DFT results

1. HfZrCo$_{2}$B$_{6}$ (No. 12): r2SCAN+rVV10 (remark: doubtful: it includes the strain energy of another functional's geometry) formation energy from the elements -0.67 eV atom⁻¹
2. AuCu$_{2}$InSn$_{4}$ (No. 164): AM05 calculated band gap 0.00 eV
3. Ba$_{2}$AgMg$_{4}$Al$_{3}$ (No. 115): HSEsol density of states N(E) averaged over approximately E$_{F}$ ± 0.2 eV 0.465 states/eV per atom
4. HfZr$_{2}$TiO$_{8}$ (No. 21), -1.5% biaxial strain in the (010) plane: DSH calculated band gap 6.08 eV
5. SrNiCuSi (No. 186): HSE06 density of states N(E) averaged over approximately E$_{F}$ ± 0.2 eV 0.329 states/eV per atom
6. Rb3TaSeTe3 (Cm), Cm order with 47% unlike pairs: r²SCAN calculated band gap 1.81 eV
7. Mg$_{2}$Mn$_{2}$S$_{3}$Te (No. 160), on the lattice of Mg2Hg2S3Te: HSE06 mean NN distance 2.534 Å, average distance from the Mn site to its 4 nearest neighbors 2.542 Å
8. FePt$_{4}$Pd (No. 123), spins up-up-down: LDA density of states N(E) averaged over approximately E$_{F}$ ± 0.4 eV 1.356 states/eV per atom, degree of spin polarisation around E$_{F}$ 3.12 %, largest local spin magnetic moment μ$_{spin}$ 2.666 Bohr magnetons, energy difference E − E(ferromagnetic start) 76.02 meV per Fe atom